Compound, System, Theory, Remark, Result
the first transition state in the aqueous oxidation of the Ge-Se bond of GeH2(OH)-SeGeH3 (a cluster model of GeSe) by H2O2, "3 further explicit waters, etchant at 1 mol/L, multistep oxidation; at this point: Se-O forms, O-O breaks and 2 H transfers", ωB97M-V/SMD//B3LYP-D4, "probably too high, as this functional overestimates saddles with a long O-O bond", Wiberg bond index of the Ge–Se bond to the leaving group 0.88; intrinsic atomic orbital (IAO) charge on the Ge center 0.88 e; IAO partial charge of the leaving selenium atom -0.15 e
aqueous Ge–Se cleavage intermediate of GeH2(OH)-SeGeH3 (cluster model for GeSe) with HCl as the attacking reagent, "3 further explicit waters, etchant at 1 mol/L, its parts already together, associative path; at this point: adduct", ωB97M-V/SMD//B3LYP-D4, -, Wiberg bond index of the Ge–Se bond to the leaving group 0.94; intrinsic atomic orbital (IAO) charge on the Ge center 0.78 e; IAO partial charge of the leaving selenium atom -0.35 e; WBI of the newly formed Ge–Cl bond 0.27